Calculated properties

Q: What does PBEsol give for a (11-20)-oriented surface of Ru5Ni3 intermetallic (#187) (film thickness 6.6 Å)?
A: The vacuum work function is 4.6 eV.

Q: What does HSE06 give for the tin sulfide Sn2S3 (#11)?
A: The calculated minimum vertical band gap is 1.207 eV.

Q: What does HSE12 give for a two-dimensional crystal of PdGeSe4?
A: The IP is 6.3 eV.

Task: estimate the LDA result for a (110)-oriented surface of Y2ZnIn intermetallic (#225) (film thickness 5.1 Å) (remark: doubtful: it includes the strain energy of another functional's geometry).
Answer: surface formation energy 1.2 J/m^2